Calculated properties

Ba₈Te₃SeH₈ [C2/m] was studied in DFT (PBEsol), where its ⟨d⟩ from the Ba site to its 4 NNs equals 2.620 Å.